When ZnMnF$_{4}$ (Pnc2) is calculated with r2SCAN+U, the shortest Zn–F bond length is 2.01 Å and the shortest Mn–F bond length is 2.07 Å.

We ran r2SCAN+rVV10 on Sr$_{2}$ZnBi$_{2}$ (Pbcm) and found that its shortest Zn–Bi bond length is 2.68 Å and its shortest Sr–Bi bond length is 3.41 Å.

We ran r2SCAN+rVV10 on LaBi$_{2}$Cu$_{2}$O$_{4}$Se$_{2}$ (I4/mmm) and found that its shortest Bi–O bond length is 2.24 Å, its shortest Cu–Se bond length is 2.45 Å and its shortest La–O bond length is 2.49 Å.

We ran r2SCAN+rVV10 on metatelluric acid (Pc) and found that its shortest H–O bond length is 0.98 Å and its shortest Te–O bond length is 1.91 Å.

When NaAgZnCl$_{4}$ (Imma) is calculated with r2SCAN meta-GGA, the shortest Zn–Cl bond length is 2.29 Å, the shortest Ag–Cl bond length is 2.73 Å and the shortest Na–Cl bond length is 2.76 Å.

We ran r2SCAN meta-GGA on Ca$_{3}$AuGe$_{3}$ (C2/m) and found that its smallest germanium–germanium separation d$_{min}$ is 2.50 Å, its shortest Au–Ge bond length is 2.61 Å and its shortest Ca–Ge bond length is 3.09 Å.

When SrScPuO$_{6}$ (P$\bar{3}$1c) is calculated with r2SCAN meta-GGA, the shortest Pu–O bond length is 2.00 Å, the shortest Sc–O bond length is 2.11 Å and the shortest Sr–O bond length is 2.54 Å.

When ordered Hf$_{1.5}$Zr$_{0.5}$N (C2/m) is calculated with r2SCAN meta-GGA, the shortest Hf–N bond length is 2.23 Å and the shortest Zr–N bond length is 2.29 Å.